{"compound": "hexagonal Al3FeSi2Y3", "space_group": "P-62m", "method": "r2SCAN+rVV10", "electronic DOS in a window of about ±0.4 eV centered on the Fermi energy [states/eV per atom]": 0.443}
{"compound": "A15 GeMo3", "method": "GGA-PBEsol", "electronic DOS in a window of about ±0.4 eV centered on the Fermi energy [states/eV per atom]": 0.480}
{"compound": "cubic Cu3MoTe4", "space_group": "P-43m", "system": "point defect I_Te, substitution level 1/16", "method": "r²SCAN", "electronic DOS in a window of about ±0.4 eV centered on the Fermi energy [states/eV per atom]": 0.707}
{"compound": "MoRh7", "space_group": "Fm-3m", "system": "neutral C interstitial, 32-atom cell", "method": "HSE", "electronic DOS in a window of about ±0.4 eV centered on the Fermi energy [states/eV per atom]": 0.795}
{"compound": "trigonal ordered PtSe1.2Te0.8", "space_group": "P3m1", "system": "point defect Cl_Se (site 4 of 6), substitution level 1/18", "method": "r2SCAN+D3(BJ)", "electronic DOS in a window of about ±0.4 eV centered on the Fermi energy [states/eV per atom]": 0.309}
{"compound": "hexagonal HfMoN2", "space_group": "P-6m2", "method": "r2SCAN-L", "electronic DOS in a window of about ±0.4 eV centered on the Fermi energy [states/eV per atom]": 0.436}
{"compound": "hexagonal CuPd2Pt6", "space_group": "P-6m2", "method": "MS-B86bl", "electronic DOS in a window of about ±0.4 eV centered on the Fermi energy [states/eV per atom]": 1.251}
{"compound": "trigonal AlAuLu", "space_group": "P31m", "method": "HISS", "electronic DOS in a window of about ±0.4 eV centered on the Fermi energy [states/eV per atom]": 0.378}